| Compound | Symmetry | Case | Theory | Remark | Electron band mass [m_0] |
|---|---|---|---|---|---|
| ZrS₂IBr | P1̄, no. 2 | - | rev-vdW-DF2 | - | 2.03 |
| kermesite (Sb2OS2) | P-1 | sheet, 2 layers | r2SCAN meta-GGA | - | 1.15 |
| Sr6Se2TeS3 | Cm | - | r2SCAN meta-GGA | doubtful | 0.40 |
| Mg₄Zn₃CdTe₈ | C2, no. 5 | - | r2SCAN meta-GGA | - | 0.16 |
| ordered CdS₀.₆Te₀.₄ | R3m, no. 160 | - | HISS | - | 0.16 |
| Na₂Li₂MgZnTe₄ | Cm, no. 8 | - | MVS | - | 0.26 |
| Al2NP | Pmc21 | - | DFT-LDA | - | 0.25 |
| CuCdHgAlSe4 | I-4 | - | HSE06 hybrid DFT | - | 0.11 |
| BSe | Fmm2, no. 42 | two-dimensional structure, 4 ML | v2-sregTM | doubtful | 0.32 |
| Pb4SnGeBr12 | C2/m | - | r2SCAN+rVV10 | - | 0.50 |
| Cs2AgAuCl5F | Fmm2 | - | GGA-PBEsol | doubtful: two programs disagree under PBEsol | 0.47 |
| Mg₂Al₂Se₃Te₂ | P3̄m1, no. 164 | two-dimensional structure, 1 monolayer | rVV10 | - | 0.28 |
| Cu₂SiO₃ | Cmc2₁, no. 36 | - | GAM | - | 0.71 |
| Sn₄GeS₄Se₆ | Cm, no. 8 | - | DFT-LDA | - | 0.38 |
| Cs₄IrS₄ | C2/m, no. 12 | - | r2SCAN meta-GGA | not the ground state; doubtful: the gap is so narrow that the bands may be inverted | 1.68 |
| CdPSe2S | C2/m | sheet, 1 layer | TM | - | 0.23 |